Relaxed structures from a DFT study of Ga on Al's site next to interstitial H in Al2O3 (R-3c)

They can include metastable forms and reference structures, such as a clean host or a free molecule. Learned potentials proposed many of the starting structures, and made any amorphous part.

A periodic cell (Al75GaHO114, charge -3), relaxed in HSE06:
191
Lattice="4.7596 10.9917 -4.3321 7.1393 -9.6178 -4.3321 -11.8989 -1.374 -4.3321" pbc="T T T"
Al -0.015 -0.004 -11.096
Al -0.022 -2.74 -10.586
Al -2.376 1.35 -10.586
Al 2.376 1.37 -10.596
O -0.902 -4.194 -9.853
O -0.676 1.316 -9.853
O -3.119 -5.402 -9.758
O -3.094 -2.887 -9.804
O -0.712 -1.236 -9.804
O -3.333 0.001 -9.804
O 1.478 0 -9.758
O 1.64 -2.858 -9.746
O 4.02 -1.257 -9.746
O 6.187 0.009 -9.726
O 4.019 1.267 -9.747
O -3.104 2.849 -9.746
O 1.656 2.843 -9.746
O -0.928 4.125 -9.744
O -3.136 5.355 -9.733
Al -4.758 -5.494 -8.893
Al 0.002 -5.486 -8.915
Al 2.378 -1.374 -8.893
Al 7.14 -1.372 -8.911
Al -4.758 2.746 -8.893
Al -0.01 2.744 -8.915
Al 4.753 2.748 -8.907
Al -2.432 6.846 -8.898
Al -2.38 -1.374 -8.733
Al -2.379 -4.143 -8.481
Al -4.778 0.01 -8.481
Al 0.018 0.011 -8.481
Al 9.519 0 -8.507
Al -4.76 -8.243 -8.417
Al 2.369 -4.112 -8.407
Al 4.759 -0.001 -8.417
Al -2.383 4.107 -8.407
Al 2.369 4.09 -8.426
Al -4.767 8.253 -8.419
O -4.023 -1.448 -7.851
O -1.494 -2.759 -7.85
O -1.622 0.085 -7.85
O -3.822 -9.623 -7.599
O -1.662 -8.351 -7.584
O -6.418 -8.35 -7.593
O -4.036 -6.769 -7.576
O 0.725 -6.746 -7.578
O -6.22 -5.509 -7.584
O -1.463 -5.515 -7.599
O 3.301 -5.468 -7.552
O -4.033 -4.259 -7.596
O 0.734 -4.239 -7.577
O 5.497 -4.217 -7.578
O -6.417 -2.638 -7.577
O 3.122 -2.633 -7.584
O 7.868 -2.642 -7.597
O 0.946 -1.364 -7.596
O 5.68 -1.384 -7.593
O 10.445 -1.372 -7.621
O -6.424 -0.098 -7.599
O 3.121 -0.111 -7.576
O 7.868 -0.116 -7.621
O -4.052 1.501 -7.596
O 0.748 1.49 -7.599
O 5.485 1.501 -7.599
O 10.244 1.488 -7.621
O 3.303 2.736 -7.584
O -6.224 2.758 -7.576
O -1.455 2.754 -7.577
O 8.057 2.751 -7.597
O -4.041 4.019 -7.584
O 0.721 4 -7.578
O 5.484 4.012 -7.578
O 3.105 5.543 -7.574
O -6.401 5.611 -7.593
O -1.674 5.593 -7.552
O -3.856 6.868 -7.578
O -6.406 8.134 -7.597
O -1.688 8.121 -7.567
O -4.027 9.732 -7.578
O 0.907 6.83 -7.502
Al -4.682 -2.703 -6.764
Al -0.077 -2.704 -6.764
Al 9.523 -2.733 -6.764
Al -2.379 1.284 -6.764
Al 7.15 1.363 -6.764
Al -7.132 -6.881 -6.728
Al -2.388 -6.867 -6.735
Al 2.37 -6.851 -6.718
Al 4.765 -2.736 -6.728
Al -7.132 1.38 -6.735
Al 2.381 1.365 -6.735
Al -4.773 5.494 -6.728
Al -0.011 5.477 -6.718
Al 4.752 5.488 -6.732
Al -2.382 9.628 -6.732
Al -0.004 -5.476 -6.27
Al 4.772 -5.495 -6.253
Al -7.12 -1.381 -6.27
Al 7.158 -1.359 -6.254
Al -0.016 2.734 -6.27
Al 4.765 2.746 -6.264
Al -9.52 2.753 -6.264
Al -2.387 6.88 -6.253
Al 7.134 6.858 -6.253
Al 2.377 -9.613 -6.236
Al -4.77 -5.463 -6.236
Al 2.357 -1.4 -6.236
Al -4.725 2.74 -6.236
Al 2.377 6.865 -6.236
Ga -2.38 -1.375 -5.837
O 6.337 0.13 -5.521
O 4.034 -9.72 -5.433
O 1.639 -8.13 -5.394
O 6.434 -8.11 -5.394
O -0.916 -6.875 -5.424
O 3.843 -6.857 -5.404
O -3.111 -5.667 -5.402
O 1.651 -5.624 -5.404
O 6.421 -5.601 -5.414
O -5.62 -4.069 -5.409
O -0.734 -4.013 -5.424
O 4.069 -4.02 -5.401
O 1.574 -2.833 -5.409
O -8.075 -2.74 -5.404
O 6.224 -2.739 -5.414
O -10.24 -1.476 -5.394
O -5.487 -1.48 -5.424
O 4.031 -1.493 -5.412
O -7.875 0.109 -5.424
O 1.703 0.138 -5.402
O -10.431 1.382 -5.415
O -5.731 1.405 -5.402
O -0.917 1.37 -5.424
O 3.848 1.386 -5.414
O -7.884 2.639 -5.414
O 1.652 2.643 -5.424
O 6.4 2.654 -5.426
O -3.093 2.78 -5.409
O -5.482 4.237 -5.412
O -0.715 4.241 -5.404
O 4.032 4.22 -5.415
O -3.313 5.534 -5.401
O 1.462 5.484 -5.394
O 6.218 5.483 -5.414
O 4.038 6.727 -5.394
O -0.742 6.756 -5.404
O 6.419 8.345 -5.405
O 1.641 8.353 -5.433
O 3.844 9.61 -5.433
O -3.515 -3.08 -5.336
O -0.336 -1.505 -5.337
O -3.289 0.462 -5.336
Al 4.761 -8.246 -4.579
Al 2.426 -4.155 -4.566
Al -9.515 0.005 -4.575
Al 4.767 -0.007 -4.583
Al 2.383 4.116 -4.574
Al -2.374 4.179 -4.566
Al 4.757 8.243 -4.58
Al -2.37 -4.18 -4.536
Al -4.814 0.021 -4.537
Al 0.045 0.036 -4.537
H -2.38 -1.373 -4.228
Al 2.375 -6.881 -4.087
Al -4.805 -2.814 -4.082
Al 0.079 -2.755 -4.082
Al 4.774 -2.744 -4.075
Al -7.161 1.399 -4.094
Al -2.413 1.446 -4.082
Al 2.413 1.38 -4.094
Al 0.012 5.497 -4.087
Al 4.761 5.496 -4.085
O 3.118 2.866 -3.252
O 3.097 5.373 -3.267
O 3.119 -5.4 -3.246
O 0.951 -4.149 -3.235
O -1.557 -3.007 -3.179
O 3.133 -2.873 -3.22
O -4.205 -1.27 -3.179
O 0.77 -1.256 -3.171
O -6.271 0.035 -3.242
O 3.315 -0.002 -3.246
O -1.377 0.155 -3.179
O -4.058 1.295 -3.17
O 0.786 1.291 -3.242
O -1.642 2.898 -3.235
O 0.923 4.117 -3.245
Al -2.38 -1.374 -2.623
Al 2.402 -1.375 -2.386
Al 0.011 2.745 -2.4
Al 0.006 -0.001 -1.904
